{"compound": "Rb2CaCl2I2", "space_group": "I4/mmm", "system": "at 3 GPa", "method": "r2SCAN meta-GGA", "min. optical phonon freq. at Γ (imag. as negative) [cm-1]": 37.92, "average high-frequency dielectric constant": 3.020, "zero-frequency electronic refractive index (directional average)": 1.738, "birefringence Δn (ne − no)": 0.046}
{"compound": "MoZnInF6", "space_group": "P312", "method": "optB86b-vdW+U+SOC", "max. atomic spin moment ms [Bohr magnetons]": 2.528, "largest magnitude of the atomic orbital moment μL [Bohr magnetons]": 0.089}